ωB97M-V//ωB97X-D3(BJ) predicts that the gas-phase dissociation GaMe3(thf)⁻ (in loosely held pieces) → GaMe2(thf) + CH3⁻ (thf: tetrahydrofuran) (remark: not checked against measurements; the ion is at best metastable; a dipole-bound anion wouldn't show in this basis) has a reaction energy for dissociation at 0 K of 2.78 eV.
transition-state theory with Eckart tunneling on PBE0-D3(BJ)//ωB97X-D3(BJ) (ωB97X-V for some structures) gives W(CH3)6 + BH3 → WH(CH3)5 + BH2CH3 (gas-phase ligand exchange) (remark: not checked against measurements; overstated, as the saddle lies below the reactants) a log10 of the bimolecular rate constant in cm³/(molecule·s) at 100 °C (high-pressure limit) of -12.5, a log10 of the bimolecular rate constant in cm³/(molecule·s) at 200 °C (high-pressure limit) of -12.7, a log10 of the bimolecular rate constant in cm³/(molecule·s) at 300 °C (high-pressure limit) of -12.7 and a log10 of the bimolecular rate constant in cm³/(molecule·s) at 400 °C (high-pressure limit) of -12.7.
r²SCAN+rVV10 gives the etch step (*N)2(*NH)Hf(NH2) + HF(g) → (*N)2(*NH)HfF + NH3(g) (HF replacing NH2; Hf in place of the reacting Si atom; the site also has a dative bond to *NH) on β-Si3N4(0001) with 6.0 × 10¹⁴ NH2/cm² and 6.0 × 10¹⁴ NH/cm² (1.50 nm² surface cell) a vibrational zero-point energy of the separated products relative to that of the separated reactants of 0.07 eV.
RPBE + harmonic transition-state theory on rescaled r²SCAN geometries and vibrations gives Br migration by the interstitial mechanism in TaN (P-62m) (at rest Br takes a site of N and pushes that atom out, in the fastest direction, along [001]) (remark: not checked against measurements; the small cell strains the interstitial, raising its energy; the small cell strains the saddle, raising its energy; one saddle of the network is mostly a move of host atoms, with an assumed prefactor; a lower path may have been missed; most of the impurity would be trapped at vacancies, so a measured diffusivity would be lower) a log10 diffusivity (m²/s, T = 100 °C) of -51.1, a log10 diffusivity (m²/s, T = 400 °C) of -31.0, a log10 diffusivity (m²/s, T = 800 °C) of -21.8, an activation energy for diffusion from the Arrhenius slope at 400 °C of 3.31 eV and a log10 of the diffusion pre-exponential factor D0 (m²/s) at 400 °C of -6.2.
r²SCAN molecular dynamics gives one impact of a neutral 50 eV Ar atom on initially bare TiN(100), after adding 8.4 Cl per nm² (perpendicular impact 0.1 Å from the topmost atom (Cl), trajectory 0.10 Å from Cl at +2.2 Å relative to the top and 0.10 Å from Ti at the top, substrate T = 0 K) (remark: one trajectory, not a mean) a largest depth attained by Ar along the inward normal from the uppermost host atom (negative above it) of -3.02 Å, a r_min(projectile–Cl) over the trajectory of 1.33 Å, a r_min(projectile–Ti) over the trajectory of 3.16 Å, a largest recoil energy imparted to any one titanium atom of the target of 30.83 eV, a largest recoil energy imparted to any one nitrogen atom of the target of 8.89 eV and a largest recoil energy imparted to any one chlorine atom of the target of 26.64 eV.
transition-state theory on r²SCAN+rVV10 predicts that the reaction S-S + H2O → S-OH + H-S of one molecule with one S-S bond in GeS2 glass (bond length 2.05 Å at one typical site, S under attack bonded to 1 S and 1 Ge, leaving S to 1 S and 1 Ge, inclined 101° to the bond) (remark: not checked against measurements; a learned potential made the glass; the highest of 2 saddles; no tunnelling or back reaction) has a log10(A/s⁻¹) at 900 °C (ZPE term included in A) of 12.5.
RPBE on rescaled r²SCAN geometries predicts that a free-standing 1.17 nm thick (110) film of Nb (Im-3m) (5 atomic layers, with 6.4 N atoms/nm² adsorbed in an ordered layer on the top face, 300 K, current along [001]) (remark: not checked against measurements; functionals differ widely on its moments) has a width-normalized ballistic conductance of 19.8 G₀/nm, an area-specific ballistic conductance G_bal/A of 1.30 ×10¹⁵ S/m², a ratio of ballistic conductance per cross-sectional area to that of the bulk of 0.684, a bulk-normalized conductivity (CRTA, same τ as bulk) of 0.520 and a ballistic conductance normalised by that of the bare film for the same transport direction of 0.800.
transition-state theory on r²SCAN+rVV10 with PBEsol's prefactor predicts that a single B atom adsorbed on Ru(10-10) (remark: this method missed its lab check on barriers; the slab's magnetism may be an artefact) has a Γ_hop per path in the second easiest direction at 25 °C of 3.9e-06 s⁻¹, a Γ_hop per path in the second easiest direction at 100 °C of 0.019 s⁻¹, a Γ_hop per path in the second easiest direction at 250 °C of 300 s⁻¹ and a Γ_hop per path in the second easiest direction at 400 °C of 63000 s⁻¹.
HSE06 hybrid DFT gives a Zr-on-Ga substitution (Zr_Ga) in AlGaSb2 (No. 115) (alloy with an ordered atomic arrangement) a Zr–Sb nearest-neighbour bond length for charge +1 of 2.78 Å and a Δr(Zr) from the lattice site, q = +1 of 0.06 Å.
optB86b-vdW on r²SCAN geometries predicts that Cu on Mo's site in Mo3Si (Pm-3n) (rich limits set by the pure elements or spontaneous vacancies, ignoring other compounds) (remark: not checked against measurements) has a dissolution energy of Cu from bulk Cu (Mo-rich) of 1.89 eV and a dissolution energy of Cu from bulk Cu (Si-rich) of 1.49 eV.
HISS predicts that N_O in amorphous In-Zn oxide (In:Zn = 1:1) (site-averaged) (remark: a learned potential made the glass; not checked against measurements, and a related check on crystals missed; the sites that gave a value needn't be typical) has an energy of the oxygen vacancy filling reaction with half a molecule of N2 (defect charge 0 unfilled and -1 filled, Fermi level at the conduction band minimum, negative if favoured) of 0.42 eV.
r²SCAN+rVV10 predicts that the band of the symmetric Hf-Cl stretch of Cl bonded to Hf (mixed with the skeletal bend at Hf bonded to three Cl and three O; one mode per cell) at the reacting site after the step Ta-O-H* + HfCl4 → Ta-O-HfCl3* + HCl (earlier: TaCl5 binds at O-H and loses Cl as HCl, then H2O replaces the grafted group's Cl with OH, releasing HCl (four times)) on alpha-cristobalite SiO2 (101) surface carrying 4.9 × 10¹⁴ single silanols/cm² (cell area 1.6 nm²) (remark: not checked against measurements; the product may have lower forms; less sure, as it couples to atoms that were held) has an integrated IR absorption intensity per cell, polarised along the surface normal of 2.9 km/mol.
HSE06 hybrid DFT gives Ga on Zr's site next to Nb on Zr's site in monoclinic ZrO2 (P21/c) (charge +1, spin 1/2, about C1 symmetry, nucleus: O with 3 Zr at 2.04 to 2.18 Å, 2.94 Å from the atom with the most spin) (remark: a lower, rearranged state exists) a principal component of A(¹⁷O) with the smallest absolute value of 0.29 MHz, a ¹⁷O A-tensor eigenvalue of intermediate magnitude of 0.58 MHz, a ¹⁷O principal hyperfine coupling constant (largest in magnitude) of -12.0 MHz and a core-polarization contribution to the ¹⁷O isotropic hyperfine coupling constant of 3.36 MHz.
rev-vdW-DF2//r²SCAN+rVV10 gives the removal of one surface atom as SiBr4(g) on initially bare 4H-SiC(11-20), after adsorbing 7.5 HBr per nm² (1.07 nm² cell) (remark: not checked against measurements; an upper bound) a removal energy at the easiest site found, with any ligands taken from the surface of 8.23 eV.
r2SCAN meta-GGA gives B_Al substitutional defect at a 30° Shockley partial with Al core in AlAs (No. 216) (Burgers vector 1/6⟨112⟩, line along ⟨110⟩, glide plane (111), core structure: glide set, with its core atoms paired along the line, one defect per 16.1 Å of line) (remark: this method missed its lab check in Si) a defect–dislocation binding energy at EF = EV + 0.69 eV, positive for attraction of 0.75 eV and a defect–dislocation binding energy at EF = EV + 1.4 eV, positive for attraction of 0.74 eV.
r²SCAN+rVV10 gives the clean (2×2) adatom-reconstructed Si(111) surface, with rest atoms, after uptake of 19.5 F atoms/nm² (1.53 nm² surface cell) (remark: a rebuilt layer, which a real surface needn't reach; this method missed its lab check on level shifts) a ΔV_vac relative to the unmodified surface, referenced to the bulk-like potential in the slab interior of 1.22 eV.